DFT results

RPA+rSE@PBEsol//r2SCAN+rVV10 run on CO adsorbed on Si(100)-(2×1), with one Cl on each dimer atom, coverage 0.85 per nm², intact (remark: not checked against measurements) finished: adsorption energy (negative if bound) = -0.10 eV
r2SCAN+rVV10 run on MeSO3H adsorbed on TiN(111), with a full layer of NH in the places of the next N, coverage 1.08 per nm², intact (remark: not checked against measurements; an idealized termination; at best metastable, as a reacted form is lower in r2SCAN+rVV10) finished: adsorption energy (negative if bound) = -0.79 eV
HSE06-D3//r2SCAN+rVV10 run on OH on a free-standing WSe2 monolayer, coverage 0.66 per nm², intact (remark: not checked against measurements) finished: adsorption energy (negative if bound) = -0.42 eV
rev-vdW-DF2 run on Al/Sc-terminated Al3Sc(111) with adsorbed AlBr2I (remark: this method missed its lab check; some starts fell apart, so it may be short-lived) finished: adsorption energy E_ads (negative = bound) = -2.26 eV, formation energy relative to Al(s), HBr(g), HI(g) and H2(g) = -5.16 eV
rev-vdW-DF2 run on N2H4 on Ir(111) with 1.9 preadsorbed MeCp ligands per nm², 1.61 nm² cell (remark: this method missed its lab check on clean surfaces) finished: adsorption energy E_ads (negative = bound) = -1.24 eV
RPBE-D3//r2SCAN+rVV10 run on atomic N adsorbed on hydroxylated wurtzite ZnO(0001), with 5.6 bridging OH per nm², coverage 0.92 per nm² (remark: not checked against measurements; the slab has an unscreened polarization field; a bond of the surface opens) finished: adsorption energy (negative if bound) = -2.10 eV, adsorption energy E_ads, with ½ E(N2) as the adsorbate reference = 2.96 eV
HSE06-D3//r2SCAN+rVV10 run on aniline adsorbed on bare bixbyite In2O3(111), coverage 0.56 per nm², intact finished: adsorption energy (negative if bound) = -1.81 eV
r2SCAN+rVV10 run on TiF4 adsorbed on OH-terminated amorphous HfO2 (6.7 OH nm⁻²), coverage 0.84 per nm², intact (remark: not checked against measurements; partly dissociated, with a bond stretched by over 18%; one small patch, and a learned potential made the glass; a bond of the surface opens) finished: adsorption energy (negative if bound) = -2.52 eV
rev-vdW-DF2 run on ZnF2 on W(110) (remark: this method missed its lab check; an adsorbate has partly split; some starts fell apart, so it may be short-lived) finished: adsorption energy E_ads (negative = bound) = -2.67 eV, formation energy relative to Zn(s), HF(g) and H2(g) = -2.25 eV
HSE06-D3//r2SCAN+rVV10 run on Mo(CO)6 on fluorinated monoclinic ZrO2(-111) with 18.0 F/nm², coverage 0.75 per nm², intact (remark: not checked against measurements; the surface is metastable, as it has a lower form; a bond of the surface opens) finished: adsorption energy (negative if bound) = -0.81 eV
r2SCAN+rVV10//rev-vdW-DF2 run on adsorbed SiBr3I on Si-terminated C54-TiSi2(111) (remark: the same calculation in rev-vdW-DF2 missed its lab check) finished: adsorption energy E_ads (negative = bound) = -0.51 eV, energy of formation from HBr(g), SiH4(g), HI(g) and H2(g) = -3.54 eV
ωB97M-V//r2SCAN+rVV10 run on EtSH adsorbed on β-Si3N4(0001) with 6.0 OH and 6.0 NH per nm², coverage 0.67 per nm², intact (remark: not checked against measurements; the surface is metastable, as it has a lower form) finished: adsorption energy (negative if bound) = -0.56 eV
rev-vdW-DF2//r2SCAN+rVV10 run on EtI adsorbed on amorphous SiO2 with 2.1 OSiMe3 and 2.1 OH per nm², coverage 0.69 per nm², intact (remark: not checked against measurements; distant slab atoms move, so it may depend on the cell's size; one small patch, and a learned potential made the glass; the surface is metastable, as it has a lower form) finished: adsorption energy (negative if bound) = -0.44 eV
r2SCAN+rVV10//rev-vdW-DF2 run on MoO2Br2 on Mo(110) (remark: the same calculation in rev-vdW-DF2 missed its lab check) finished: adsorption energy E_ads (negative = bound) = -6.05 eV, formation energy relative to Mo(s), HBr(g), H2O(g) and H2(g) = -6.51 eV
rev-vdW-DF2 run on SiH2I2 adsorbed on Si-terminated CoSi2(111) precovered with 4.0 (Cp) per nm², 1.49 nm² cell (remark: this method missed its lab check on clean surfaces) finished: adsorption energy E_ads (negative = bound) = -0.55 eV
HSE06-D3//r2SCAN+rVV10 run on SiH2I2 on a free-standing MoS2 monolayer, coverage 0.72 per nm², intact (remark: not checked against measurements) finished: adsorption energy (negative if bound) = -0.79 eV
r2SCAN+rVV10//rev-vdW-DF2 run on Al(C2H5)3(ads) on (Al,Ni)-terminated NiAl(110) with preadsorbed Al (12.8 nm⁻²), 0.94 nm² cell (remark: the same calculation in rev-vdW-DF2 missed its lab check on clean surfaces; an adsorbed state may be short-lived) finished: adsorption energy E_ads (negative = bound) = -1.39 eV, ΔΔE_ads vs. clean surface (positive = weaker binding) = -0.02 eV
rev-vdW-DF2 run on SiBr2I2 on Si-terminated Mo3Si(110) (remark: this method missed its lab check) finished: adsorption energy E_ads (negative = bound) = -2.34 eV, energy of formation from HBr(g), SiH4(g), HI(g) and H2(g) = -5.15 eV
rev-vdW-DF2 run on AlF3 adsorbed on Ru(0001) (remark: this method missed its lab check) finished: adsorption energy E_ads (negative = bound) = -1.55 eV, formation energy relative to Al(s), HF(g) and H2(g) = -5.27 eV
RPBE//rev-vdW-DF2 run on SiH3CH3 on Si-terminated tetragonal MoSi2(112) with 14.5 preadsorbed F atoms per nm², 1.24 nm² cell (remark: the same calculation in rev-vdW-DF2 missed its lab check on clean surfaces; the surface itself rearranges; the layer has a lower arrangement that the search missed; may include a further rebuilding of the surface) finished: adsorption energy E_ads (negative = bound) = 0.17 eV, ΔΔE_ads vs. clean surface (positive = weaker binding) = 0.03 eV
ωB97M-V//r2SCAN+rVV10 run on SiMe2(OMe)2 adsorbed on hydroxylated α-Al2O3(0001), with 15.3 bridging OH per nm², coverage 0.73 per nm², intact (remark: not checked against measurements) finished: adsorption energy (negative if bound) = -0.83 eV
HSE06-D3//r2SCAN+rVV10 run on ZnEt2 adsorbed on hydroxylated hexagonal La2O3(0001), with 10.0 OH per nm², coverage 0.83 per nm², intact (remark: not checked against measurements; one of several forms of this termination; the surface is metastable, as it has a lower form) finished: adsorption energy (negative if bound) = -1.36 eV
rev-vdW-DF2 run on PtF5 adsorbed on Pt(111) (remark: this method missed its lab check) finished: adsorption energy E_ads (negative = bound) = -3.57 eV, formation energy relative to Pt(s), HF(g) and H2(g) = 4.29 eV
ωB97M-V//r2SCAN+rVV10 run on acetic acid adsorbed on bare rutile SnO2(110), coverage 0.78 per nm², intact (remark: depends on the slab's thickness; at best metastable, as a reacted form is lower in r2SCAN+rVV10) finished: adsorption energy (negative if bound) = -1.63 eV
RPA+rSE@PBEsol//r2SCAN+rVV10 run on H2S adsorbed on H-terminated 4H-SiC(0001), with one H on each top Si atom, coverage 1.02 per nm², intact (remark: not checked against measurements) finished: adsorption energy (negative if bound) = -0.10 eV
optB88-vdW//rev-vdW-DF2 run on SiBrCl3 on Si-terminated NbSi2(10-12) (remark: the same calculation in rev-vdW-DF2 missed its lab check) finished: adsorption energy E_ads (negative = bound) = -0.55 eV, energy of formation from HCl(g), SiH4(g), HBr(g) and H2(g) = -3.76 eV
optB88-vdW//rev-vdW-DF2 run on Al(C2H5)3 adsorbed on Al-terminated RuAl(100) precovered with 1.9 tmm per nm², 1.07 nm² cell, tmm: trimethylenemethane (remark: the same calculation in rev-vdW-DF2 missed its lab check on clean surfaces) finished: adsorption energy E_ads (negative = bound) = -1.71 eV, ΔΔE_ads vs. clean surface (positive = weaker binding) = -0.02 eV
optB88-vdW//rev-vdW-DF2 run on adsorbed HN(CH3)2 on the silicon-terminated (210) surface of TiSi (indexed with b < c < a) (remark: the same calculation in rev-vdW-DF2 missed its lab check) finished: adsorption energy E_ads (negative = bound) = -1.47 eV, ΔE_f (vs. CH4(g), NH3(g), H2(g)) = 0.41 eV
optB88-vdW//rev-vdW-DF2 run on SiFI3 on Si-terminated TaSi2(10-12) (remark: the same calculation in rev-vdW-DF2 missed its lab check) finished: adsorption energy E_ads (negative = bound) = -0.78 eV, energy of formation from HF(g), SiH4(g), HI(g) and H2(g) = -4.05 eV
RPBE//rev-vdW-DF2 run on Al(N(CH3)2)F2 on the Al-terminated Al3Ta(110) surface (remark: the same calculation in rev-vdW-DF2 missed its lab check) finished: adsorption energy E_ads (negative = bound) = -1.75 eV, formation energy relative to Al(s), CH4(g), NH3(g), HF(g) and H2(g) = -2.15 eV
rev-vdW-DF2//r2SCAN+rVV10 run on NH3 adsorbed on GaN(0001), with NH2 on three in four of the top Ga atoms and NH3 on the rest, coverage 0.95 per nm², intact (remark: not checked against measurements; the slab has an unscreened polarization field) finished: adsorption energy (negative if bound) = -0.25 eV
rev-vdW-DF2 run on SiH2I2/NiSi(111) adsorption system (Ni/Si-terminated, precovered with 2.6 Si atoms nm⁻²), 1.16 nm² cell (remark: this method missed its lab check on clean surfaces) finished: adsorption energy E_ads (negative = bound) = -0.61 eV